DFT results

4H-SiC, vanadium dopant on a silicon site neighboring a carbon vacancy, 4H polytype, charge 0, spin 1/2, on the hexagonal site of C and the hexagonal site of Si, about Cs symmetry, nucleus: V with 3 C at 2.05 Å, part of the defect and with the most spin by r2SCAN on HSE06 geometries (remark: transition-metal guests' couplings missed their lab check; the orbital term is left out, and may be large) -> isotropic part of the ⁵¹V A tensor 8.98 MHz, axial anisotropy (A_∥ − A_iso)/2 of the ⁵¹V hyperfine tensor -38.2 MHz